We ran ωB97M-V//ωB97X-D3(BJ) on the gas-phase dissociation BCl3(OMe2)⁻ (in loosely held pieces) → BCl2(OMe2)⁻ (as loosely held pieces) + Cl (remark: not checked against measurements) and found that its dissociation energy (T = 0 K) is 4.55 eV.

When the reaction GeH₂F₂⁺(g) → GeHF₂(g) + H⁺(g) is calculated with ωB97M-V//ωB97X-D3(BJ) (remark: not checked against measurements), the dissociation energy (T = 0 K) is 4.79 eV.

When the gas-phase dissociation SiMeI3⁻ → SiI3 + CH3⁻ is calculated with ωB97M-V//ωB97X-D3(BJ) (remark: not checked against measurements), the dissociation energy (T = 0 K) is 4.95 eV.

When C₂H₄ neutral loss (AlH₃(C₂H₄)⁻ → AlH₃⁻, gas phase) is calculated with ωB97M-V//ωB97X-D3(BJ) (remark: not checked against measurements), the dissociation energy (T = 0 K) is 0.89 eV.

We ran ωB97M-V//ωB97X-D3(BJ) on the gas-phase dissociation Ti(NMe2)2⁻ → Ti(NMe2)⁻ + NMe2 (remark: not checked against measurements) and found that its dissociation energy (T = 0 K) is 3.08 eV.

When the gas-phase reaction FeOCl⁻ → FeCl⁻ + O is calculated with ωB97M-V//ωB97X-D3(BJ) (remark: not checked against measurements; unsure, as CCSD(T) disagrees), the dissociation energy (T = 0 K) is 5.42 eV.

We ran ωB97M-V//ωB97X-D3(BJ) on the gas-phase dissociation Si(NHMe)⁻ → Si⁻ + NHMe (remark: not checked against measurements; a ground state's spin is unsure; the ion is at best metastable) and found that its dissociation energy (T = 0 K) is 2.87 eV.

We ran ωB97M-V//ωB97X-D3(BJ) on the gas-phase reaction SnI₂⁻ → SnI⁻ + I (remark: not checked against measurements) and found that its dissociation energy (T = 0 K) is 2.98 eV.